At the r2SCAN meta-GGA level, SrRu2Zn2C [P4/mmm] shows a CIELAB lightness of 73, a color coordinate a* of 1, a color parameter b* of -3 and a C*ab of 3.
At the r2SCAN+rVV10 level, Sn2CaSrAs2 [P4mm] shows a CIELAB lightness of 72, a color coordinate a* of 0.00, a color parameter b* of 10 and a C*ab of 10.
According to r2SCAN meta-GGA, TaNiRuZn [F-43m] has a CIELAB lightness of 77, a color coordinate a* of 2, a color parameter b* of 1 and a C*ab of 2.
According to r2SCAN meta-GGA, Al2Cu3Sc [P6_3/mmc] has a CIELAB lightness of 80, a color coordinate a* of 1, a color parameter b* of 1 and a C*ab of 2.
At the r2SCAN meta-GGA level, InZrRh2 [I4/mmm] shows a CIELAB lightness of 74, a color coordinate a* of 1, a color parameter b* of 0.00 and a C*ab of 1.
At the r2SCAN meta-GGA level, Sn3Zr5Te [P6_3/mcm] shows a CIELAB lightness of 72, a color coordinate a* of 5, a color parameter b* of -1 and a C*ab of 5.
According to r2SCAN meta-GGA, InMn2C [P6_3/mmc] has a CIELAB lightness of 77, a color coordinate a* of 0.00, a color parameter b* of 2 and a C*ab of 2.
According to r2SCAN meta-GGA, HfMn2B2 [I4/mmm] has a CIELAB lightness of 79, a color coordinate a* of 0.00, a color parameter b* of -1 and a C*ab of 1.
At the r2SCAN meta-GGA level, Zr3IrAu2Zn3 [P-62m] shows a CIELAB lightness of 77, a color coordinate a* of -1, a color parameter b* of 1 and a C*ab of 2.
According to r2SCAN meta-GGA, Sn3Ni4La2Ge [P-4m2] has a CIELAB lightness of 72, a color coordinate a* of 3, a color parameter b* of 5 and a C*ab of 6.
According to r2SCAN meta-GGA, Cd2Ho [P6/mmm] has a CIELAB lightness of 75, a color coordinate a* of 8, a color parameter b* of 7 and a C*ab of 11.
At the r2SCAN meta-GGA level, AuPd5Ca6 [Immm] shows a CIELAB lightness of 85, a color coordinate a* of 1, a color parameter b* of 13 and a C*ab of 13.
According to r2SCAN meta-GGA, AgFeSc2C [P4/mmm] has a CIELAB lightness of 73, a color coordinate a* of -3, a color parameter b* of 3 and a C*ab of 4.
According to r2SCAN meta-GGA, Ga3Rh2Y3 [Cmcm] has a CIELAB lightness of 77, a color coordinate a* of 2, a color parameter b* of 5 and a C*ab of 6.
At the r2SCAN meta-GGA level, SnTaRu2 [I4/mmm] shows a CIELAB lightness of 77, a color coordinate a* of -1, a color parameter b* of -4 and a C*ab of 5.
According to r2SCAN meta-GGA, Pd2Pt3B2 [C2/m] has a CIELAB lightness of 78, a color coordinate a* of 1, a color parameter b* of 5 and a C*ab of 5.
According to r2SCAN meta-GGA, GaCu3Zr [P2_1/m] has a CIELAB lightness of 77, a color coordinate a* of 4, a color parameter b* of 4 and a C*ab of 6.
At the r2SCAN meta-GGA level, Ti2FePt [P4/mmm] shows a CIELAB lightness of 76, a color coordinate a* of 4, a color parameter b* of 4 and a C*ab of 5.
At the r2SCAN meta-GGA level, Hf9Mo4B [P63/mmc] shows a CIELAB lightness of 80, a color coordinate a* of -1, a color parameter b* of 1 and a C*ab of 1.
According to r2SCAN meta-GGA, Ac2Zn6Si3 [P-62m] has a CIELAB lightness of 81, a color coordinate a* of -1, a color parameter b* of -2 and a C*ab of 2.
At the r2SCAN meta-GGA level, CrCo2ZnN [P4/mmm] shows a CIELAB lightness of 75, a color coordinate a* of 3, a color parameter b* of 7 and a C*ab of 7.
According to r2SCAN meta-GGA, Zn4CuSr2Si3 [P-4m2] has a CIELAB lightness of 75, a color coordinate a* of -2, a color parameter b* of -2 and a C*ab of 3.
According to r2SCAN meta-GGA, SrCu2Ga3 [P6/mmm] has a CIELAB lightness of 82, a color coordinate a* of 4, a color parameter b* of 3 and a C*ab of 5.
At the r2SCAN meta-GGA level, ZnPd2Sc2 [Immm] shows a CIELAB lightness of 73, a color coordinate a* of 8, a color parameter b* of 6 and a C*ab of 10.
According to r2SCAN meta-GGA, GaAg4Mg3 [I4/mmm] has a CIELAB lightness of 86, a color coordinate a* of -1, a color parameter b* of -6 and a C*ab of 6.
At the r2SCAN meta-GGA level, Th6AsSe2S3 [C2/m] shows a CIELAB lightness of 82, a color coordinate a* of -2, a color parameter b* of 43 and a C*ab of 43.
At the r2SCAN meta-GGA level, Al2ZnPdRh2Zr3 [Amm2] shows a CIELAB lightness of 81, a color coordinate a* of -3, a color parameter b* of 4 and a C*ab of 5.
According to r2SCAN meta-GGA, InZn3Ba2 [Fmmm] has a CIELAB lightness of 74, a color coordinate a* of 11, a color parameter b* of 15 and a C*ab of 18.
At the r2SCAN meta-GGA level, Zn6ZrHf2 [P6/mmm] shows a CIELAB lightness of 74, a color coordinate a* of 1, a color parameter b* of 4 and a C*ab of 5.
At the r2SCAN meta-GGA level, ZnRh3Ca3 [Cmcm] shows a CIELAB lightness of 78, a color coordinate a* of 0.00, a color parameter b* of 2 and a C*ab of 2.
At the r2SCAN+rVV10 level, RhSrSb2 [Cmcm] shows a CIELAB lightness of 73, a color coordinate a* of 0.00, a color parameter b* of 5 and a C*ab of 5.
According to r2SCAN meta-GGA, CoHf2P [P2_1/m] has a CIELAB lightness of 73, a color coordinate a* of 2, a color parameter b* of 1 and a C*ab of 2.